Calculated properties

WTaS₄ (Pm), two-dimensional crystal, 2-layer stack
functional: rev-vdW-DF2
density of states within about 0.2 eV of the Fermi level: 0.460 states/eV per atom

NbTaAsP (010) (Imm2), 5.2 Å slab
functional: PW91
density of states within about 0.2 eV of the Fermi level: 0.984 states/eV per atom

Sn₃S₂ (P2₁/m)
functional: vdW-DF-cx
remark: doubtful: the k-mesh, or the interpolation on it, may be too coarse
density of states within about 0.2 eV of the Fermi level: 0.196 states/eV per atom

AuSn, (10-10) film, about 8 Å thick, with Cu for the outermost Sn
functional: PBEsol
density of states within about 0.2 eV of the Fermi level: 0.298 states/eV per atom

MoWSi₄ (100) (C2/m), 11.7 Å slab
functional: PBE
density of states within about 0.2 eV of the Fermi level: 0.401 states/eV per atom

NbC (0001) (P6₃/mmc), 11.1 Å slab
functional: RPBE
density of states within about 0.2 eV of the Fermi level: 0.621 states/eV per atom

NbLuSe₆ (Pm)
functional: WC
density of states within about 0.2 eV of the Fermi level: 0.251 states/eV per atom

AgLi₂Ge (Fm3̄m)
functional: r2SCAN
density of states within about 0.2 eV of the Fermi level: 0.282 states/eV per atom
mean Fermi velocity: 10.21 10⁵ m/s